Simulation summary

With GFN1-xTB (tight binding), we obtain for TiSi4C5 (space group I-4m2) a computed band gap of 0.7 eV.
With rVV10, we obtain for BaSrAu2Ga2Sn4 (space group Amm2) (remark: doubtful: it includes the strain energy of another functional's geometry) a ΔE_f of -0.5 eV atom⁻¹.
Calculations on Zn2Cd3In2S8 (space group F222) with optB86b-vdW (remark: doubtful: it includes the strain energy of another functional's geometry) yield an energy of mixing ΔE_mix (reference states: Zn5In2S8 and Cd5In2S8, both in space group I-4m2) of 6.827 meV/atom.
Calculations on Cd2GeSiBi4 (space group I-4) (at 3 GPa) with DFT-PBEsol (remark: without LO-TO splitting) yield a highest phonon wavenumber at q = 0 (without LO–TO splitting) of 310 1/cm.
With optB86b-vdW, we obtain for chalcopyrite ZnSnN2 (space group I-42d) (remark: doubtful: the gap is so narrow that the bands may be crossed or inverted) a computed smallest direct gap of 0.080 eV.
With DFT-PBEsol, we obtain for Zr3Si5 (space group P-62m) an elastic tensor component C33 of 226.2 GPa, an elastic tensor component C44 of 88.07 GPa, a ν_VRH of 0.348, a polycrystalline longitudinal sound velocity of 6.060 km/s, a transverse sound velocity v_t of the polycrystalline aggregate of 2.923 km/s and an elastic Debye temperature θ_D of 385.2 K.
Calculations on VNi5 (space group F-43m) with r2SCAN+rVV10 yield a density of states within about 0.2 eV of the Fermi energy of 0.756 states/eV per atom.
Calculations on Mo3Ag (space group Immm) with EAM (force field) (remark: doubtful: it relaxed to a cell whose proportions differ from the given one's by over 8%) yield a min. optical phonon freq. at Γ (imag. as negative) of 124.5 1/cm.
With HSE12s, we obtain for IrCuAl2 (space group P63mc) a density of states within about 0.2 eV of the Fermi energy of 0.373 states/eV per atom.
Calculations on LiCdPSe4 (space group I-4) with optB88-vdW yield an elastic Debye temperature θ_D of 168.8 K.
With rev-vdW-DF2, we obtain for NaLi2Se9 (space group Imm2) a computed band gap of 0.0 eV.
With DFT-PBEsol, we obtain for SrRhZnAl2 (space group I4mm) a ΔE_f of -0.5 eV atom⁻¹.